Simulation summary

crystal, symmetry, method, theoretical band gap Eg [eV]
BaGaSbO, Cmcm, HSE06, 0.5